First-principles data

Fe4Pt2Pd3 [C2/m], (100) surface, 8.0 Å film / EAM (force field) / surface energy γ 2.31 J m-2
orthorhombic RhZrAs [Pnma] / PET-OMAD-S (machine-learned potential) / ΔH<sub>f</sub> -1.13 eV/atom
trigonal Ga<sub>2</sub>Cu<sub>2</sub>LaMg [P-3m1] / r2SCAN+SOC / theoretical VBM–CBM gap 0.00 eV
trigonal Ni<sub>2</sub>Fe<sub>7</sub> [P-3m1] / PBEsol / a-axis lattice constant 3.982 Å / lattice parameter c 7.286 Å
cubic Al<sub>6</sub>CuAg [Fm-3m], Mn-on-Cu substitution (Mn<sub>Cu</sub>), on 1 of 4 sublattice sites / HSE12 (remark: doubtful) / spin polarization near the Fermi level -0.09 %
tetragonal NbTlBa<sub>2</sub>O<sub>6</sub> [I4/m], In-on-Tl substitution (In<sub>Tl</sub>), on 1 of 4 sublattice sites / N12 / theoretical maximum bandgap in the neighbourhood of the Fermi energy 2.268 eV / theoretical energy gap between occupied and unoccupied states 2.268 eV
monoclinic TiHfSe<sub>3</sub>Te [Pm], sheet, layer count 1 / rVV10 / ΔH<sub>f</sub> -0.95 eV/atom
trigonal ZrHf<sub>3</sub>S<sub>7</sub>Se [P3m1], I-on-S substitution (I<sub>S</sub>) (site 1 of 7), on 1 of 28 sublattice sites / r2SCAN+D3(BJ) (remark: doubtful) / M<sub>tot</sub> per cell 0.124 Bohr magnetons / highest spin moment of any atom 0.020 Bohr magnetons
wilkmanite (Ni3Se4) [C2/m], (001) surface, 5.3 Å film / r2SCAN / work function 5.42 eV
monoclinic Cu<sub>2</sub>SiTe<sub>3</sub> (010) [Cc], slab thickness = 18.7 Å / WC (remark: doubtful) / work function 4.81 eV
cubic Cr<sub>2</sub>WTa (110) [Fm-3m], slab thickness = 4.3 Å / r2SCAN+rVV10 / surface energy γ 3.52 J m-2
orthorhombic Ir<sub>5</sub>V<sub>3</sub> [Amm2] / optB88-vdW / D(E) averaged from about 0.4 eV below to about 0.4 eV above E<sub>F</sub> 0.872 states/eV per atom